Computed values

crystal	symmetry	system	functional	remark	energy of formation [eV]
Ca2HfPt4Ga3	P-4m2	neutral Pt vacancy (site 2 of 3), 30-atom cell, from the pure elements	DFT-HSE06	doubtful: it includes the strain energy of another functional's geometry	2.11
IrRh	Pmmn	neutral iridium on the rhodium site (Ir_Rh), Ir-rich limit, 32-atom supercell	DFT-PBEsol	-	-0.03
Cr4GeSe8	F-43m	neutral selenium self-interstitial (Se_i), supercell size: 26 atoms, reference: pure elements	DFT-r2SCAN	-	1.96
Be12Fe	I4/mmm	neutral Fe vacancy, 52-atom cell, Be-rich	r2SCAN+rVV10	doubtful: it includes the strain energy of another functional's geometry	2.60
Mo4S4SeTe3	Cm	neutral tellurium on the sulfur site (Te_S) (site 2 of 4), supercell size: 24 atoms, reference: pure elements	r2SCAN+D3(BJ)	-	1.08
Na2CuAs	Cmcm	neutral Cu vacancy, 32-atom cell, from the pure elements	DFT-r2SCAN	-	1.04
Ti4Ir3	P-1	neutral iridium monovacancy (V_Ir) (site 2 of 3), Ti-rich limit, 28-atom supercell	DFT (LDA)	doubtful: it includes the strain energy of another functional's geometry	0.92
Ta2WCN2	P3m1	neutral N vacancy (next to 6 Ta), 24-atom cell, from the pure elements	DFT-PBEsol	-	4.85
CrTi2ZrN4	P4/mmm	neutral zirconium monovacancy (V_Zr), supercell size: 32 atoms, reference: pure elements	r2SCAN+rVV10	-	4.31
Zr2PtNi3Si4	P-4m2	neutral zirconium on the nickel site (Zr_Ni) (5-fold site), supercell size: 40 atoms, reference: pure elements	MS-B86bl	doubtful: it includes the strain energy of another functional's geometry	4.96
CsLa2CuSe4	Cmcm	neutral La vacancy, 32-atom cell, from the pure elements	DFT-HSE06	doubtful: it includes the strain energy of another functional's geometry	8.44
uranium boron carbide	Cmcm	neutral hydrogen interstitial defect (H_i), supercell size: 24 atoms, reference: pure elements	BEEF-vdW	doubtful: it includes the strain energy of another functional's geometry	0.39
MgPt6Pd	Fm-3m	neutral palladium monovacancy (V_Pd), supercell size: 32 atoms, reference: pure elements	r2SCAN+SOC	doubtful	1.42
Ag2CdGeTe4	I-4	neutral silver monovacancy (V_Ag) (site 1 of 2), supercell size: 32 atoms, reference: pure elements	MACE-MPA-0+D3(BJ) (machine-learned potential)	-	0.20
anhydrous magnesium oxalate	P2_1/c	neutral copper interstitial defect (Cu_i), supercell size: 28 atoms, reference: pure elements	PBEsol+D3	doubtful: it includes the strain energy of another functional's geometry	3.64
BaAu4In6	P-6m2	neutral Au vacancy (8-fold site), 33-atom cell, from the pure elements	DFT-PBEsol	doubtful	0.96
RhPd12Ag3	P4/mmm	neutral palladium monovacancy (V_Pd) (site 3 of 5), supercell size: 32 atoms, reference: pure elements	DFT-r2SCAN	-	1.23
CsTe2O6	Fd-3m	neutral Te vacancy, 36-atom cell, from the pure elements	mBEEF	doubtful: it includes the strain energy of another functional's geometry	8.56
HfTaW2Si2	Fmm2	neutral Hf vacancy, 36-atom cell, from the pure elements	DFT-PBEsol	-	2.57
ordered GaAs0.6Sb0.4	I-4m2	neutral antimony monovacancy (V_Sb), supercell size: 30 atoms, reference: pure elements	DFT-PBEsol	-	2.61
Zr4AuGa	P4/mcc	neutral zirconium monovacancy (V_Zr), supercell size: 24 atoms, reference: pure elements	DFT-PBEsol	-	2.93
RbAmCO5	P6_3/mmc	neutral oxygen monovacancy (V_O) (4-fold site), supercell size: 48 atoms, reference: pure elements	N12	doubtful: it includes the strain energy of another functional's geometry	2.67
Zn2GeSiN4	Pm	neutral germanium on the zinc site (Ge_Zn) (4-fold site), supercell size: 32 atoms, reference: pure elements	DFT-PBEsol	-	2.40
InGa6AlN8	F-43m	neutral indium self-interstitial (In_i), supercell size: 32 atoms, reference: pure elements	TPSS	doubtful: it includes the strain energy of another functional's geometry	9.59